{"compound": "ZrSiC2", "space_group": "R3m", "system": "+3.6% biaxial strain in the (0001) plane", "method": "DFT (PBEsol)", "unit-cell parameter a [Å]": 3.402, "c-axis lattice parameter [Å]": 16.53, "mass per unit volume [g/cm^3]": 4.309, "mean distance to the closest neighbouring atom [Å]": 1.989, "min. C–1NN distance [Å]": 1.888, "largest C–ligand distance in the first coordination shell [Å]": 2.137}
{"compound": "MgZnNF", "space_group": "P3m1, trigonal", "method": "DFT (PBEsol)", "unit-cell parameter a [Å]": 3.465, "c-axis lattice parameter [Å]": 5.216, "mass per unit volume [g/cm^3]": 3.756, "mean distance to the closest neighbouring atom [Å]": 1.939}
{"compound": "HfZr2NbO8", "space_group": "P-4m2, tetragonal", "system": "+0.75% biaxial strain parallel to (001)", "method": "DFT (PBE)", "unit-cell parameter a [Å]": 3.627, "c-axis lattice parameter [Å]": 10.39, "mass per unit volume [g/cm^3]": 7.067, "mean distance to the closest neighbouring atom [Å]": 2.073, "min. Zr–1NN distance [Å]": 2.082, "largest Zr–ligand distance in the first coordination shell [Å]": 2.083}
{"compound": "HfTi3O8", "space_group": "Pmmm, orthorhombic", "system": "-0.8% uniaxial deformation along [010]", "method": "DFT (r2SCAN)", "unit-cell parameter a [Å]": 3.043, "length of lattice vector b [Å]": 6.521, "c-axis lattice parameter [Å]": 6.591, "mass per unit volume [g/cm^3]": 5.714, "mean distance to the closest neighbouring atom [Å]": 1.967, "min. Ti–1NN distance [Å]": 1.922}
{"compound": "21R-SiC", "space_group": "R3m", "system": "+2% biaxial strain in the (0001) plane", "observed": "unstrained SiC (21R (ccchcch stacking), R3m): a = 3.073, c = 52.78 Å (hexagonal axes); unstrained SiC (4H, P63mc): density = 3.2 g/cm³", "method": "DFT (PBEsol)", "unit-cell parameter a [Å]": 3.142, "c-axis lattice parameter [Å]": 52.68, "mass per unit volume [g/cm^3]": 3.104, "mean distance to the closest neighbouring atom [Å]": 1.895, "min. Si–1NN distance [Å]": 1.893, "largest Si–ligand distance in the first coordination shell [Å]": 1.917}
{"compound": "RuCoNiSi6", "space_group": "P3m1, trigonal", "method": "DFT (LDA)", "unit-cell parameter a [Å]": 3.795, "c-axis lattice parameter [Å]": 9.459, "mass per unit volume [g/cm^3]": 5.449, "mean distance to the closest neighbouring atom [Å]": 2.298}
{"compound": "ScBi2FeO6", "space_group": "R3, rhombohedral", "system": "+0.75% biaxial strain parallel to (0001)", "method": "DFT (PBEsol)", "remark": "not the ground state", "unit-cell parameter a [Å]": 5.683, "c-axis lattice parameter [Å]": 13.98, "mass per unit volume [g/cm^3]": 7.830, "mean distance to the closest neighbouring atom [Å]": 2.059, "min. O–1NN distance [Å]": 1.957, "largest O–ligand distance in the first coordination shell [Å]": 2.514}
{"compound": "fcc Co", "observed": "a = 3.544 Å (γ (β), face-centered cubic), density = 8.8 g/cm³ (fcc, 298 K)", "method": "DFT (PBEsol)", "unit-cell parameter a [Å]": 3.476, "mass per unit volume [g/cm^3]": 9.323, "mean distance to the closest neighbouring atom [Å]": 2.458}
{"compound": "willemite-II Si3N4", "space_group": "I-43d", "system": "+1.2% biaxial strain in the (111) plane", "observed": "unstrained Si3N4 (phase not stated): density = 3.1 g/cm³ (bulk)", "method": "DFT (PBEsol)", "unit-cell parameter a [Å]": 6.497, "mass per unit volume [g/cm^3]": 3.397, "mean distance to the closest neighbouring atom [Å]": 1.754, "min. N–1NN distance [Å]": 1.753, "largest N–ligand distance in the first coordination shell [Å]": 1.764, "strain along the (111) plane normal [%]": -0.515}
{"compound": "InGa3N3Sb", "space_group": "P3m1, trigonal", "method": "rVV10", "unit-cell parameter a [Å]": 3.246, "c-axis lattice parameter [Å]": 14.62, "mass per unit volume [g/cm^3]": 6.073, "mean distance to the closest neighbouring atom [Å]": 2.117, "min. In–1NN distance [Å]": 2.277, "largest In–ligand distance in the first coordination shell [Å]": 2.277}
{"compound": "ReMn5Pt2", "space_group": "Amm2", "system": "-0.8% uniaxial strain along [001]", "method": "DFT (PBEsol)", "unit-cell parameter a [Å]": 4.080, "length of lattice vector b [Å]": 5.285, "c-axis lattice parameter [Å]": 8.926, "mass per unit volume [g/cm^3]": 14.68, "mean distance to the closest neighbouring atom [Å]": 2.425, "min. Pt–1NN distance [Å]": 2.520}
{"compound": "R-Nb2O5", "system": "+0.5% uniaxial deformation along [010]", "observed": "unstrained Nb2O5 (phase not stated): density = 4.55 g/cm³", "method": "DFT (PBEsol)", "unit-cell parameter a [Å]": 12.83, "length of lattice vector b [Å]": 3.842, "c-axis lattice parameter [Å]": 3.956, "mass per unit volume [g/cm^3]": 4.525, "mean distance to the closest neighbouring atom [Å]": 1.862, "min. Nb–1NN distance [Å]": 1.786}